Simulation summary

Calculations on BaMnSn<sub>2</sub>F<sub>8</sub> (P-1, #2) with r²SCAN+U+rVV10 shifted to the HSE06 gap yield an index of refraction at 14° to the b-axis for a wavelength of 589 nm of 1.74, a refractive index at 589 nm in a direction 22° from the a axis of 1.75 and a refractive index at 589 nm at 3° to the c axis of 1.83. Calculations on manganese(III) metaphosphate (P-1, #2) with r²SCAN+U shifted to the HSE06 gap yield an index of refraction at 20° to the b-axis for a wavelength of 589 nm of 1.63, a refractive index at 589 nm in a direction 15° from the a axis of 1.69 and a refractive index at 589 nm at 32° to the c axis of 1.75. With r²SCAN shifted to the HSE06 gap, we obtain for NaNO (P2<sub>1</sub>/c, #14) a refractive index at 589 nm at 35° to the c axis of 1.52, a refractive index for 589 nm light polarised parallel to the b-axis of 1.77 and a refractive index at 589 nm in a direction 26° from the a axis of 1.78. Calculations on LiFeW2O8 (C2/c) with r²SCAN+U shifted to the HSE06 gap yield a refractive index for 589 nm light polarised parallel to the b-axis of 2.23, a refractive index at 589 nm at 27° to the c axis of 2.32 and a refractive index at 589 nm in a direction 27° from the a axis of 2.39. Calculations on Mg2CoWO6 (P2_1/c) with r²SCAN+U shifted to the HSE06 gap yield a refractive index at 589 nm at 15° to the c axis of 2.21, a refractive index at 589 nm in a direction 19° from the a axis of 2.30 and a refractive index for 589 nm light polarised parallel to the b-axis of 2.30. With r²SCAN shifted to the HSE06 gap, we obtain for NaErS2 (R-3m) a real part of the refractive index at 589 nm with the electric field perpendicular to c of 2.34 and a refractive index at 589 nm for light polarized along c of 2.20. Calculations on MgCoMnF<sub>6</sub> (P-31c, #163) with r²SCAN+U shifted to the HSE06 gap yield a real part of the refractive index at 589 nm with the electric field perpendicular to c of 1.49 and a refractive index at 589 nm for light polarized along c of 1.47. With r²SCAN+rVV10 shifted to the HSE06 gap, we obtain for ordered Cs<sub>0.5</sub>Na<sub>0.5</sub>PbCl<sub>3</sub> (R3, #146) a real part of the refractive index at 589 nm with the electric field perpendicular to c of 1.95 and a refractive index at 589 nm for light polarized along c of 1.96. With r²SCAN+rVV10 shifted to the HSE06 gap, we obtain for C10H10Cl2CoN2O2 (C2/c) a refractive index at 589 nm in a direction 41° from the a axis of 1.56, a refractive index for 589 nm light polarised parallel to the b-axis of 1.75 and a refractive index at 589 nm at 22° to the c axis of 1.95. Calculations on Ba<sub>3</sub>Bi<sub>2</sub>Se<sub>6</sub> (C2/m, #12) with r²SCAN shifted to the HSE06 gap+SOC yield a refractive index at 589 nm at 24° to the c axis of 3.53, a refractive index at 589 nm in a direction 27° from the a axis of 3.70 and a refractive index for 589 nm light polarised parallel to the b-axis of 4.11. With r²SCAN+rVV10 shifted to the HSE06 gap, we obtain for Tl5PS4Cl2 (Amm2) a refractive index at 589 nm for light polarized along a of 2.66, a refractive index for 589 nm light polarised parallel to the b-axis of 2.76 and a refractive index at 589 nm for light polarized along c of 2.53. With r²SCAN+U shifted to the HSE06 gap, we obtain for Ce3WO6Cl3 (P63/m) a real part of the refractive index at 589 nm with the electric field perpendicular to c of 2.09 and a refractive index at 589 nm for light polarized along c of 2.18. Calculations on C<sub>15</sub>H<sub>10</sub>F<sub>5</sub>NO (Cc, #9) with r²SCAN+rVV10 shifted to the HSE06 gap yield a refractive index at 589 nm for light polarized along c of 1.61, a refractive index for 589 nm light polarised parallel to the b-axis of 1.77 and a refractive index at 589 nm normal to the bc plane of 1.86. With r²SCAN shifted to the HSE06 gap, we obtain for Ag<sub>5</sub>PSe<sub>4</sub>Cl<sub>2</sub> (Amm2, #38) a refractive index at 589 nm for light polarized along a of 2.75, a refractive index for 589 nm light polarised parallel to the b-axis of 2.91 and a refractive index at 589 nm for light polarized along c of 2.73. With r²SCAN shifted to the HSE06 gap, we obtain for MgTaNbO<sub>6</sub> (P-31c, #163) a real part of the refractive index at 589 nm with the electric field perpendicular to c of 2.24 and a refractive index at 589 nm for light polarized along c of 2.01. Calculations on C<sub>7</sub>H<sub>8</sub>N<sub>2</sub>S (P2<sub>1</sub>/c, #14) with r²SCAN+rVV10 shifted to the HSE06 gap yield a refractive index for 589 nm light polarised parallel to the b-axis of 1.79, a refractive index at 589 nm in a direction 4° from the a axis of 1.86 and a RI at 589 nm (close to the ab-plane normal) of 2.00.